Computed values

Mn$_2$NbZr(110) slab (Fm-3m), 6.5 Å film | r²SCAN | calculated band gap: 0.00 eV
Ag$_6$Cu$_2$Ti (Immm) | r²SCAN | calculated band gap: 0.00 eV
GdPd$_2$Si (Pnma) | HSE | calculated band gap: 0.00 eV
MnCu2Zn6 (C2/m), (010) surface, 5.7 Å film | vdW-DF-cx (remark: not the ground state) | calculated band gap: 0.00 eV
MnCoGe (Pnma), (010) surface, 7.4 Å film | HSE | calculated band gap: 0.00 eV
Cu$_3$Mg$_3$Y, (0001)-cut slab, about 9 Å thick (on the ordered crystal's own axes), with Cd for the outermost Mg | HSE12s | calculated band gap: 0.00 eV
AsGa(100) slab (P4$_2$/mnm), 17.3 Å film | HSEsol | calculated band gap: 1.59 eV [experiment: bulk AsGa (zincblende, F-43m): band gap 1.4 eV]
CsRbSbTl(100) slab (Imm2), 9.2 Å film | HSE | calculated band gap: 0.83 eV